DFT results

α-cristobalite SiO2(101) surface with 4.9 single silanol groups per nm², N atom (in C12H29HfN3; bonded to 2 C and Hf; N-C 1.46 Å, N-Hf 2.02 Å; one of 2 alike) of the adsorbed product of the step O-Hf(NEt2)3* + H → O-Hf(NEt2)2(NEtCHMe)* + H2 (earlier: Hf(NEt2)4 binds at O-H and loses NEt2 as HNEt2), coverage 0.61 per nm²
functional: HSE06 ΔSCF on r2SCAN+rVV10 geometries
remark: its lab check passed, but had no case like this; the product may have lower forms
N 1s core ionization energy (relative to the vacuum level of the surface with no adsorbate, calibrated using one experimental peak): 402.70 eV

clean a-InGaZnO4 slab, surface Ga atom (bonded to 4 O, and to F of the adsorbate; 2.2 Å below the adsorbate-free surface's top heavy atom) beside intact adsorbed SiF4, coverage 0.86 per nm²
functional: HSE06 ΔSCF on r2SCAN+rVV10 geometries
remark: its lab check passed, but had no case like this; one small patch, and a learned potential made the glass
ΔBE(Ga 2p3/2) vs. the substrate peak: 0.85 eV

Al2O3 on (0001)-oriented Al0.25Ga0.75N, O vacancy (charge 0; 2.9 Å into the amorphous Al2O3 from the interface at the N face (000-1) of Al0.25Ga0.75N; nearest its centre are Al at 1.5 Å, Al at 1.5 Å and Al at 2.2 Å) in a stack
functional: PBEsol on HSE06 geometries
remark: atoms' shifts narrowly missed their lab check; one small model of the interface; the glass has partly ordered
defect-induced Al 2p core-level binding energy shift (initial-state approximation, mean of 2 atoms at 1.5 Å from the defect centre): -0.17 eV
defect-induced initial-state Al 2p core-level shift for one atom 2.2 Å from the defect center: -0.06 eV
initial-state O 1s BE shift due to the defect for the atom with the lower of 2 distinct values 2.4 Å from its center: 0.11 eV
initial-state contribution to the defect-induced O 1s binding-energy shift ΔEB of an individual atom 2.4 Å from the defect center (algebraically higher of 2 distinct shifts at that distance): 0.41 eV
defect-induced initial-state O 1s core-level shift for one atom 2.6 Å from the defect center: 0.33 eV
defect-induced initial-state O 1s core-level shift for one atom 2.7 Å from the defect center: -0.06 eV

wurtzite GaN with Ca on 4.17% of the cation sites and Ta on 2.08% of the cation sites, stress-free, one quasi-random Ga45Ca2TaN48 cell
functional: r2SCAN+rVV10
theoretical density: 6.076 g/cm^3
effective frequency of polar phonons polarised perpendicular to c: 541 cm^-1
c-axis effective polar phonon wavenumber: 515 cm^-1

a-Si3N4 surface bearing 4.3 NH2 groups and 4.3 NH groups per nm², reaction N-[C6H12BO2]* + MoCl5 → N-MoCl4* + [C6H12BO2]Cl at a full inhibitor layer of pinacolborane (bound by HBpin + H* → BC6H12O2* + H2; 1.7 per nm²), 1.16 nm² cell, gas at 10 Pa
functional: transition-state theory on optB88-vdW//r2SCAN+rVV10
remark: not checked against measurements; its edge-sharing tetrahedra may be unusually reactive; one patch of a glass that a learned potential made; the slab has a lower form; with estimated vibrations
log10 of the net rate per site in s⁻¹ at 250 °C, ignoring competing reactions: -11.7
log10 of the net rate per site in s⁻¹ at 400 °C, ignoring competing reactions: -9.3
log10 of the net rate per site in s⁻¹ at 550 °C, ignoring competing reactions: -7.8

amorphous In-Ga-O with In:Ga = 3:1, O atom (of a hydroxyl; neighbours In at 2.23 Å (which has 6 O), In at 2.25 Å (6 O), In at 2.36 Å (6 O); H at 0.989 Å; 0.99 Å from the defect) at interstitial H (charge +1; as a hydroxyl; nearest metals In at 2.6 Å, In at 2.7 Å, In at 2.8 Å, In at 2.9 Å and In at 3.0 Å), 1 eV broadening, energy scale calibrated to ZnO's measured peak
functional: r2SCAN with half a core hole
remark: not checked against measurements; a learned potential made the glass; includes a lasting rearrangement of the glass
cross section at the 1st of 2 maxima in the O K-edge NEXAFS spectrum: 0.69 Mb
absolute height of the 2nd of 2 peaks in the oxygen K-edge absorption spectrum: 1.40 Mb

chromium–selenium neutral-atom pair in isolation, lowest electronic state found, relative to the separate atoms
functional: scalar-relativistic ωB97M-V
remark: not checked against measurements
interatomic potential energy U(r) at r = 1.2 Å: 44.25 eV
interatomic potential energy U(r) at r = 1.3 Å: 27.54 eV
interatomic potential energy U(r) at r = 1.4 Å: 16.64 eV
interatomic potential energy U(r) at r = 1.5 Å: 9.554 eV
interatomic potential energy U(r) at r = 1.6 Å: 4.976 eV
interatomic potential energy U(r) at r = 1.8 Å: -0.054 eV

ScAl (Pm-3m), O migration by the interstitial mechanism, under 1 bar each of H2O and H2, as if the solution stayed dilute and no compound formed
functional: RPBE + harmonic transition-state theory on rescaled r2SCAN geometries and vibrations
remark: not checked against measurements; beyond the dilute limit, so only a formal value
log₁₀ of the permeability Φ (atoms m⁻¹ s⁻¹) at 100 °C: 21.2
log₁₀ of the permeability Φ (atoms m⁻¹ s⁻¹) at 400 °C: 20.9
log₁₀ of the permeability Φ (atoms m⁻¹ s⁻¹) at 800 °C: 21.0